Calculated properties

Compound, Space group, System, Functional, Remark, Result
orthorhombic ordered Cd0.6Zn0.4Se0.4Te0.6, "Imm2, No. 44", -, Stillinger-Weber (force field), -, bulk modulus 50 GPa
hexagonal CuZr6As2 (10-10), "P-62m, No. 189", 19.2 Å thick film, LDA, -, density of states within about 0.2 eV of the Fermi level 1.004 states/eV per atom
NiCaSi2, -, "film with its surfaces parallel to the (11-20) planes, ~8 Å thick, indexed on the ordered crystal's axes, outermost Ca replaced by Ba", SG4, -, density of states within about 0.2 eV of the Fermi level 0.482 states/eV per atom
monoclinic Y2La4O9, "Cm, No. 8", "neutral La vacancy (site 1 of 4), 30-site supercell, all Δμ = 0 relative to the elemental phases", r2SCAN, -, formation energy 13.31 eV
monoclinic ordered Al0.5Ga1.5S3, "Cm, No. 8", -, r2SCAN, -, mean distance from Ga to its 4 nearest neighbours 2.298 Å; mean distance from Al to its 4 nearest neighbours 2.271 Å
tetragonal ZrY2N3, "I4/mmm, No. 139", "Sc-for-Y substitution, 1 out of 10", r2SCAN+SOC, -, density of states within about 0.4 eV of the Fermi level 0.184 states/eV per atom
GaSe2, P-1, "sheet, 2 layers", HSE06+D3, -, electron affinity 3.75 eV
cubic Co4IrTa, "F-43m, No. 216", "Zn-for-Co substitution, 1 out of 16", PET-OMat-S (machine-learned potential), -, substitution energy 0.07 eV
orthorhombic Ti2CaO4, "Cmcm, No. 63", "Ag-for-Ca substitution, 1 out of 6", MS-B86bl, doubtful: it includes the strain energy of another functional's geometry, substitution energy 4.22 eV
orthorhombic BiWSc2O8 (010), "Cmmm, No. 65", 6.9 Å thick film, r2SCAN+rVV10, -, density of states within about 0.2 eV of the Fermi level 0.137 states/eV per atom
trigonal Ge6SSe4Te, "P3m1, No. 156", "neutral S-on-Se antisite defect (site 1 of 4), calculated in a cell of 36 atoms", HSE06, -, mean outward shift of the defect site's first shell of neighbours -0.038 Å; largest shift of a host atom 0.077 Å
AlIn3Ga4P6Sb2, Pm, -, PBEsol, -, formation energy -0.23 eV per atom